Calculated properties

HSE06 ΔSCF on r2SCAN+rVV10 geometries gives a surface Ga atom (bonded to 3 O, and to O of the adsorbate; 1.1 Å below the adsorbate-free surface's top heavy atom) beside the adsorbed product of the step O-GaMe2* + H2O → O-GaMe(OH)* + CH4 (earlier: GaMe3 binds at O-H and loses Me as CH4) on a-InGaZnO4 (6.9 OH/nm²) (adsorption density 0.86 nm⁻²) (remark: its lab check passed, but had no case like this; one small patch, and a learned potential made the glass; the surface is metastable, as it has a lower form; the product may have lower forms) a Ga 2p3/2 relative binding energy (substrate line set to zero) of 0.84 eV.